crystal; system; functional; remark; initial-state chemical shift of the O 1s binding energy from its mean in the defect-free film [eV]; O 1s binding energy shift without final-state effects, relative to the same atom in the absence of the defect [eV]
a-In-Ga-O (cation ratio In:Ga = 1:2); "O atom (bonded to 1 In and 2 Ga; 2.79 Å from the defect) at interstitial H (charge -1; as a hydroxyl; nearest metals Ga at 2.5 Å, In at 2.6 Å, Ga at 2.7 Å, In at 2.7 Å and In at 3.5 Å)"; r²SCAN; "not checked against measurements; a learned potential made the glass; metals trap two of the electrons, and in HSE06 such forms are almost never as stable as charge +1; includes a lasting rearrangement of the glass; without the cell's charged background, about 0.2 eV higher per unit of positive charge; with the core hole its sign may differ"; -0.41; 0.48
a-In–Ga–Zn–O with cation ratio In:Ga:Zn = 1:4:1; "O atom (bonded to 3 Ga; 3.79 Å from the defect) (the 3rd highest in shift of 3 such) at interstitial H (charge -1; as a hydroxyl; nearest metals Ga at 2.4 Å, In at 2.4 Å, Ga at 2.6 Å, Ga at 2.7 Å and Ga at 3.3 Å)"; r²SCAN; "not checked against measurements; a learned potential made the glass; metals trap two of the electrons, and in HSE06 such forms are almost never as stable as charge +1; includes a lasting rearrangement of the glass; without the cell's charged background, about 0.2 eV higher per unit of positive charge; with the core hole its sign may differ"; -0.62; -1.04